2H-MoS2 (P63/mmc) with I on 1% of the S sites (3.7×10²⁰ cm⁻³), bulk layered crystal, periodic array of neutral dopants, at the undoped r2SCAN+rVV10 lattice, site symmetry 3m / r²SCAN+rVV10 (remark: not checked against measurements) / average distance from I to its nearest neighbors: 2.757 angstrom / off-site displacement of the iodine atom: 0.44 angstrom / total magnetization per dopant atom: 0.86 μB / average first-nearest-neighbor (1NN) distance at the host site prior to substitution: 2.405 angstrom